When CuTa3 (space group P4/mmm) is calculated with r²SCAN, the modulus of elasticity in shear is 61 GPa and the Young's modulus of elasticity is 165 GPa.
When Al2LiPt (space group Fm-3m) is calculated with r²SCAN, the modulus of elasticity in shear is 70 GPa and the Young's modulus of elasticity is 180 GPa.
We ran r²SCAN on In7Y (space group Fm-3m) and found that its modulus of elasticity in shear is 14 GPa and its Young's modulus of elasticity is 38 GPa.
When S3Sc6Se (space group P2_1/m) is calculated with r²SCAN, the modulus of elasticity in shear is 46 GPa and the Young's modulus of elasticity is 117 GPa.
When BaO6Ta2 (space group Fm-3m) is calculated with r²SCAN, the modulus of elasticity in shear is 127 GPa and the Young's modulus of elasticity is 319 GPa.
When Lu3Sc (space group P6_3/mmc) is calculated with r²SCAN, the modulus of elasticity in shear is 36 GPa and the Young's modulus of elasticity is 87 GPa.
When OPtY3 (space group Cmcm) is calculated with r²SCAN, the modulus of elasticity in shear is 39 GPa and the Young's modulus of elasticity is 104 GPa.
When Na2Se2Zn (space group Ibam) is calculated with r2SCAN+rVV10, the modulus of elasticity in shear is 13 GPa and the Young's modulus of elasticity is 35 GPa.
We ran r²SCAN on Bi2GeO5 (space group Cmc2_1) and found that its modulus of elasticity in shear is 45 GPa and its Young's modulus of elasticity is 110 GPa.
When GeIn2N4Zn (space group Pmn2_1) is calculated with r²SCAN, the modulus of elasticity in shear is 73 GPa and the Young's modulus of elasticity is 189 GPa.
When B2BaO6Zr (space group R-3c) is calculated with r²SCAN, the modulus of elasticity in shear is 36 GPa and the Young's modulus of elasticity is 96 GPa.
We ran r²SCAN on AgLiO (space group I4/mmm) and found that its modulus of elasticity in shear is 25 GPa and its Young's modulus of elasticity is 69 GPa.
When InSb4Se7 (space group P-3m1) is calculated with r2SCAN+rVV10, the modulus of elasticity in shear is 15 GPa and the Young's modulus of elasticity is 40 GPa.
When defect spinel O8Ti3Zn2 is calculated with r2SCAN+U, the modulus of elasticity in shear is 56 GPa and the Young's modulus of elasticity is 148 GPa.
When AlCl6Cr (space group C2) is calculated with r2SCAN+U, the modulus of elasticity in shear is 10 GPa and the Young's modulus of elasticity is 25 GPa.
When Er5Si3 (space group P63/mcm) is calculated with r²SCAN, the modulus of elasticity in shear is 62 GPa and the Young's modulus of elasticity is 148 GPa.